| crystal | symmetry | system | theory | remark | result |
|---|---|---|---|---|---|
| gallium(III) nitride (GaN) | - | Ir replacing Ga, total spin moment of 0 μB in the +2 charge state and 1 μB in the +1 charge state | DD-r2SCAN + one-dimensional multiphonon theory with HSE06 coupling | such values missed their lab check badly, and real capture can be far faster | direct NMP hole capture cross section, 300 K, charge state +1 3.9e-20 cm² |
| β-trisilicon tetranitride | - | Ge replacing Si, total spin moment of 0 μB in the 0 charge state and 1 μB in the -1 charge state | r2SCAN + one-dimensional multiphonon theory with HSE06 coupling | one charge is never the lowest (negative U); from an extrapolated curve; such values missed their lab check badly, and real capture can be far faster | direct multiphonon electron capture cross-section at room temperature, charge state 0 1.7e-18 cm² |
| monoclinic HfO2 | P21/c | Au on Hf's site, net spin 0 μB at charge +1 and 1 μB at charge 0, in a metastable form at charge 0 | DD-r2SCAN + one-dimensional multiphonon theory with HSE06 coupling | one charge is never the lowest (negative U); the host also self-traps holes; such values missed their lab check badly, and real capture can be far faster | direct NMP hole capture cross section, 300 K, charge state 0 3.3e-18 cm² |
| 4H-SiC | P63mc | Re on Si's site, on the quasi-cubic site of Si, net spin 2 μB at charge +1 and 1 μB at charge 0 | r2SCAN + one-dimensional multiphonon theory with HSE06 coupling | other routes probably dominate; depends on where the coupling is taken; such values missed their lab check badly, and real capture can be far faster | direct multiphonon electron capture cross-section at room temperature, charge state +1 3.6e-17 cm² |